crystal; system; theory; remark; preferred charge state for a Fermi level at the valence band top of amorphous Y2O3 [e]; stable charge state at the CBM of amorphous Y2O3 [e]
oxygen vacancy (V_O) close to the interface between amorphous Y2O3 and amorphous SiO2; layer: amorphous Y2O3, distance from interface 1: 5.3 Å, bonded atoms: 3 Y; DFT-r2SCAN; "one site in one model; shallow levels aren't counted; a lower structure may be missing"; 2; 0.00